First-principles data

FeCoPtNi in No. 47 by BLYP → electronic density of states near the Fermi level (within about 0.4 eV) 0.847 states/eV per atom, spin polarization P close to the Fermi level -54.94 %, max. atomic spin moment ms 2.929 μ_B
Hf2N (dihafnium nitride) in No. 136 by DFT (PBE) → electronic density of states near the Fermi level (within about 0.4 eV) 0.422 states/eV per atom
TiVSi2 in No. 71 by revTPSS → electronic density of states near the Fermi level (within about 0.4 eV) 0.627 states/eV per atom
MnCoPt2Pd2Ni2 in Pmmm, 1 + 1 superlattice by vdW-DF2 → electronic density of states near the Fermi level (within about 0.4 eV) 1.062 states/eV per atom, spin polarization P close to the Fermi level -42.53 %, max. atomic spin moment ms 3.739 μ_B
Pb4GeCSn2 in No. 115, superlattice with 1/1 periodicity by revTPSS → electronic density of states near the Fermi level (within about 0.4 eV) 0.377 states/eV per atom
VCoCuAl in No. 99 by DFT (PBEsol) → electronic density of states near the Fermi level (within about 0.4 eV) 0.862 states/eV per atom, max. atomic spin moment ms 0.001 μ_B
Sc2ZrAs2S2 in No. 47 by r2SCAN meta-GGA → electronic density of states near the Fermi level (within about 0.4 eV) 0.332 states/eV per atom
LuScPBi in P2/m, 1 + 1 superlattice by DFT (PBE) → electronic density of states near the Fermi level (within about 0.4 eV) 0.397 states/eV per atom